Simulation summary

OFR2 run on HfTaW₂C₄ (hafnium tantalum tungsten carbide) (C2/m) finished: formation energy from the elements = -0.4 eV atom⁻¹
r2SCAN run on MnCu₂ intermetallic (Cmcm) finished: D_calc = 8.017 g/cm3, mean NN distance = 2.529 angstrom, lattice parameter b = 4.332 angstrom, length of lattice vector c = 4.312 angstrom